Computed values

* cubic Ir3Ga [#221]: MACE-MPA-0 (machine-learned potential) formation enthalpy -0.08 eV per atom
* rhombohedral Ru8GeSi7 [#146]: MACE-MPA-0 (machine-learned potential) (remark: without LO-TO splitting) highest phonon wavenumber at q = 0 (without LO–TO splitting) 428 1/cm
* GeTe, two-dimensional crystal, both in-plane lattice constants changed by -1%: HSE06@PBE calculated band-gap energy 1.06 eV
* SrHg [Pm-3m]: r2SCAN (remark: without LO-TO splitting) highest phonon wavenumber at q = 0 (without LO–TO splitting) 88 1/cm
* tetragonal Pb3Zr2SnO9 [#99]: rSCAN (remark: doubtful: it includes the strain energy of another functional's geometry) formation enthalpy -2.38 eV per atom
* cubic Ca3Al [#225]: PBEsol DOS within ~0.2 eV of EF 0.728 states/eV per atom, avg. Fermi velocity vF 3.880 10⁵ m/s, GH 15.94 GPa, aggregate Young's modulus Y (VRH) 40.22 GPa, elastic tensor component C11 37.58 GPa, elastic tensor component C12 23.37 GPa
* Tl2CoGe2O6 [C2221]: PBE+U lattice parameter a 6.685 angstrom, unit-cell parameter b 10.08 angstrom, c 11.09 angstrom
* rhombohedral Hf2IrAgSn2 [#160], +0.8% axial strain in the [1-100] direction: LDA (remark: doubtful) electron band mass 0.43 m₀
* HfGeO4 [Cmmm]: TASK hole eff. mass (directional harmonic avg.) 1.732 m₀
* vacancy-ordered double perovskite Cs2PdCl6 [#225]: SevenNet-0+D3(BJ) (machine-learned potential) V/N 30.0 Å^3/atom
* monoclinic TiMo2SnS8 [#12], +1.5% axial strain in the [100] direction: PBE DOS within ~0.4 eV of EF 0.474 states/eV per atom
* orthorhombic PdAu5Sn2 [#25]: PET-OMat-S (machine-learned potential) lowest zone-centre optic mode frequency (negative when imaginary) 15.92 1/cm